When CaRh2O4 (Pnma) is calculated with HSE06 hybrid DFT, the calculated min. direct gap is 2.77 eV and the calculated electronic band gap E$_{g}$ with SOC included is 2.76 eV. We ran r2SCAN meta-GGA on Ni3RhGe4 (Pm) and found that its mean formation energy of a set of vacancies is 1.47 eV.